DFT results

We ran PBEsol on CaNb2S6 [C2/m] (-3% uniaxial strain along [100]) and found that its calculated smallest direct gap is 0.875 eV. We ran mBJ on Ba2GaSnAs [P21/m] and found that its calculated smallest direct gap is 0.515 eV. When Li2SnGeSe4 [Cm] is calculated with HSE06, the calculated smallest direct gap is 2.213 eV. When Ga3Al5N8 [Pm] (Pm order with 58% unlike pairs) is calculated with PBE0@PBE, the calculated smallest direct gap is 5.311 eV. When BeO (P63mc) is measured, the band gap is 10.4 eV. We ran HSE12s on wurtzite BeO [P63mc] and found that its calculated smallest direct gap is 10.05 eV. When MgLa2SiO6 [R-3] (-3.6% biaxial strain in the (0001) plane, other dimensions held) is calculated with HSE06, the calculated smallest direct gap is 5.243 eV, the elastic strain energy is 44.09 meV/atom and the half-trace of the in-plane stress tensor (compression negative) is -18.85 GPa. We ran HSE06 on Ag4Cl2IBr [I-4] and found that its calculated smallest direct gap is 2.582 eV and its hole effective mass mh* harmonically averaged over directions is 0.776 m_0. When ScAgHfS4 [Imma] (-3% uniaxial strain along [010], other dimensions held) is calculated with HSE06, the calculated smallest direct gap is 1.609 eV, the elastic strain energy is 7.225 meV/atom and the σ_uniaxial (tensile > 0) is -3.427 GPa. We ran ωB97X on Ca2Sc2O5 [Pbam] (at 6 GPa) and found that its calculated smallest direct gap is 10.37 eV. We ran mBJ on Ca2Ga2O5 [Ima2] (+1.2% uniaxial strain along [010]) and found that its calculated smallest direct gap is 4.343 eV. We ran r2SCAN on K2CaTa2O7 [I4/mmm] and found that its calculated smallest direct gap is 3.058 eV. We ran GW (G₀W₀@r2SCAN) on Pb3ZnTaNbO9 [P3m1] (remark: doubtful: the step to a band edge, which was taken from another method's bands, may not hold here) and found that its calculated smallest direct gap is 4.419 eV.